r2SCAN meta-GGA run on Ca2LaCu4Si4 (C2/m), Mn substituting for Cu (3-fold site), 1 in 12 finished: substitution energy = 0.72 eV
r2SCAN meta-GGA run on Ba₂LaTaO₆ (R-3), Na-on-Ta substitution, 1 in 4 finished: lattice constant a = 6.204 Å, lattice constant c = 14.82 Å, mean distance from the doped site to its 6 nearest neighbours = 2.278 Å, change in volume per atom = 1.656 %